{"formula": "cubic trihafnium tetranitride", "sg": "I-43d", "xc": "r2SCAN+rVV10", "net magnetic moment μ [μB per atom]": 0.0}